Simulation summary

Na7O28Ti12 (#6) by r²SCAN => mean atomic volume 12 Å³/atom
InNa3O3 (#2) by HSE => mean atomic volume 16 Å³/atom